Calculated properties

crystal, symmetry, system, functional, remark, result
InPd3Sn, "C2/m, no. 12", -, N12, -, density of states within about 0.2 eV of the Fermi level 0.321 states/eV per atom
F8MgY2, "C2/m, no. 12", "(010) face, 10.5 Å film", vdW-DF-cx, -, ionization energy 8.18 eV
Nb3Fe7CoAl, P3m1, "neutral Co-on-Fe antisite (next to 6 Fe), 36-atom cell", DFT-r2SCAN, not the ground state, density of states within about 0.4 eV of the Fermi level 0.810 states/eV per atom; spin polarisation near the Fermi level 15.41 %; net spin moment of the cell 49.42 μB; largest spin moment on one atom 2.572 μB
AcHO, "R-3m, no. 166", "point defect V_Ac×, 24-atom cell", DFT-HSE06, -, theoretical widest gap near the Fermi level 3.667 eV; theoretical gap between filled and empty levels 0.084 eV; net spin moment of the cell 3 μB; largest spin moment on one atom 0.486 μB